Q: What does r2SCAN+rVV10 give for the reaction Ga-O-H* + SiMe3(NMe2) → Ga-O-SiMe3* + HNMe2 (next cycle's ligand exchange; following O-H* + GaMe3 → O-GaMe2* + CH4 and then O-GaMe2* + H2O → O-GaMe(OH)* + CH4 and then O-GaMe(OH)* + H2O → O-Ga(OH)2* + CH4; the grafted Ga is bonded to one O and one OH of the surface) on α-cristobalite SiO$_{2}$(101) surface with 4.9 single silanol groups/nm² (cell area 1.63 nm²) (remark: the starting surface has a lower form)?
A: The ΔE$_{ZPE}$ for the forward barrier from the adsorbed state is -0.04 eV, the ΔZPE (separated reactants → transition state) is -0.03 eV and the vibrational zero-point energy of the separated products relative to the separated reactants is 0.06 eV.

Q: What does r2SCAN+rVV10 give for the etch step (*Ge)2GeF2 + HF(g) + NH3(g) → (*Ge)GeF3 + *GeH + NH3(g) (HF breaking the Ge-Ge back bond, with NH3 as the proton's relay; once the site has reacted with 1 HF) on (2×1) Ge(100) with one hydrogen atom chemisorbed on each atom of the surface dimers (cell area 1.28 nm²)?
A: The ZPE(TS) − ZPE(adsorbed reactant) is -0.09 eV, the ΔZPE (separated reactants → TS) is 0.05 eV, the ΔE$_{ZPE}$ (coadsorption of both molecules, before reaction) is 0.14 eV and the vibrational zero-point energy of the separated products relative to that of the separated reactants is 0.01 eV.

Task: estimate the r2SCAN+rVV10 result for the reaction N-H* + SiBr4 → N-SiBr3* + HBr (first ligand exchange) on β-Si3N4(0001) with 6.0 NH2 and 6.0 NH per nm² (1.50 nm² cell).
Answer: ΔE$_{ZPE}$ for the forward barrier from the adsorbed state 0.02 eV, ΔZPE (separated reactants → transition state) 0.03 eV, zero-point energy correction to the adsorption energy before reaction 0.01 eV and vibrational zero-point energy of the separated products relative to the separated reactants -0.14 eV